bare Mo(110), reaction SiMe3(NMe2) → SiC4H12N* + CH3* (SiMe3(NMe2) = (dimethylamino)trimethylsilane), 1.12 nm² cell, gas at 10 Pa / transition-state theory on r2SCAN+rVV10 (remark: this method missed its lab check on sticking probabilities; the product can fall back, so it assumes a further step that takes 1 s; with estimated vibrations) / log10 of the net turnover frequency in s⁻¹ at 150 °C, neglecting competing reactions: 4.4 / log10 of the net turnover frequency in s⁻¹ at 250 °C, neglecting competing reactions: 4.2 / log10 of the net turnover frequency in s⁻¹ at 350 °C, neglecting competing reactions: 3.2 / log10 of the net turnover frequency in s⁻¹ at 450 °C, neglecting competing reactions: 0.7
ordered InAs<sub>0.25</sub>P<sub>0.75</sub> (P-43m), magnesium at an interstitial site, chemically ordered alloy / DFT-HSE06 (remark: a further charge may be stable; a lower state may be missing; this method missed its lab check) / highest stable defect charge state: 2 e / lowest stable charge state: 0.00 e
H_i defect in amorphous In-Ga-Zn oxide, cation ratio In:Ga:Zn = 1:1:2, avg. of 6 sites, 2 In + 1 Zn around the O of the OH group / DFT-HSE06 (remark: a learned potential made the glass; not checked against measurements) / minimum single-hop proton migration barrier to another O, q = +1: 0.66 eV
gas-phase ion-pair formation e⁻ + HfH(NMe2) → Hf(NMe2)⁺ + H⁻ + e⁻ / B2GP-PLYP-D3(BJ)//ωB97X-D3(BJ) (remark: not checked against measurements; the spin-orbit correction may lower a closed shell slightly too much) / thermodynamic threshold energy at 0 K: 8.14 eV
amorphous Al<sub>2</sub>O<sub>3</sub> with 7.2 OH per 100 Å² of surface, reaction [C6H6N]* + Mo(NtBu)2(NMe2)2 → NMe2* + [C6H6N]Mo(NtBu)2(NMe2) (Mo(NtBu)2(NMe2)2 = bis(tert-butylimido)bis(dimethylamido)molybdenum) at a full inhibitor layer of aniline (bound by aniline + OH* → C6H6N* + H2O; 4.5 per nm²), lateral cell area: 1.11 nm² / HSE06-D3(BJ)//r2SCAN+rVV10 (remark: not checked against measurements; a higher saddle may lie on the way; a surface atom is drawn up, over an unknown barrier; an inhibitor lifts off the surface, over an unknown barrier; from a constrained structure, not a true saddle; includes a rearrangement of the surface; one patch of a glass that a learned potential made; the slab has a lower form; the top may be a constrained point on the way into the layer) / transition-state energy relative to the separated reactants: 2.53 eV
a-SiO<sub>2</sub> functionalized with OH at 4.1 groups/nm², N atom (in a molecule with no bond to the surface; bonded to 2 N; accepting an H bond from O) of intact adsorbed benzotriazole, surface concentration Γ = 0.69 nm⁻² / HSE06 ΔSCF on r2SCAN+rVV10 geometries (remark: not checked against measurements; one small patch, and a learned potential made the glass; the surface is metastable, as it has a lower form) / core-level N 1s binding-energy shift (relative to N bonded to 2 N in gaseous benzotriazole): 0.19 eV
a free-standing (101) film of 5 cation layers cut from monoclinic (P21/c) HfO2, bare / HSE06 on r2SCAN+rVV10 geometries (remark: not checked against measurements) / surface formation energy (mean of both faces): 1.7 J m⁻² / E − E(bulk monoclinic P21/c): 847.9 meV per cation / magnitude of the vacuum potential step across the slab: 0.76 eV
otherwise hydrogen-covered silicon (110) face, band of the symmetric Si-H stretch of SiH2 bonded to Cl and Ge (one mode per cell) at the reacting site after the step SiH2Cl2(g) → SiH2Cl* + Cl* (at two bonded surface atoms (bare Ge and bare Ge)), lateral cell size 1.3 nm² / DFT-PBEsol (remark: not checked against measurements; the product may have lower forms) / IR intensity per cell with the field normal to the surface: 2.4 km/mol
amorphous InGaZnO<sub>4</sub> with a low mass density of 5.53 g cm⁻³, In atom (bonded to 5 O; 3.53 Å from the defect) at interstitial H (charge -1; as a hydroxyl; nearest metals In at 2.6 Å, Ga at 2.6 Å, Ga at 3.1 Å, In at 3.3 Å and Ga at 3.4 Å) / HSE06 on r2SCAN geometries (remark: such values missed their lab check, which had only other elements; a learned potential made the glass; metals trap two of the electrons, and in HSE06 such forms are almost never as stable as charge +1) / ¹¹⁵In NQCC (C_Q): 245 MHz
gas-phase dissociation Ti(NMe2)2(OH)2⁺ → Ti(NMe2)(OH)2 + NMe2⁺ / ωB97M-V//ωB97X-D3(BJ) (remark: not checked against measurements; a ground state's spin is unsure; the ion is taken intact, though it has a lower isomer) / 0 K dissociation energy: 4.72 eV
amorphous Ga-Zn oxide (Ga:Zn = 1:5), Zn atom (neighbours O at 1.88 and 1.92 Å; nearest metal Zn at 2.70 Å; 1.5 Å from the defect) with the most spin in its sphere at an O vacancy (charge +1; the missing O was bonded to 1 Ga and 2 Zn; nearest metals Zn at 1.5 Å, Zn at 1.8 Å, Ga at 2.9 Å, Zn at 3.0 Å and Zn at 3.5 Å) / HSE06 on r2SCAN geometries (remark: a learned potential made the glass; it may ionize in a larger cell; this form is never the stable one in HSE06) / atomic s spin population ρ<sub>s</sub> in the PAW sphere: 0.114 electrons / atomic p spin population (PAW sphere): 0.063 electrons / d-orbital spin population in the atom's PAW sphere: 0.001 electrons
*NH<sub>2</sub> → *NH + *H over Ir(211) / rev-vdW-DF2 (remark: this method missed its lab check) / forward barrier E<sub>a</sub>,fwd, referenced to the adsorbed reactant: 1.38 eV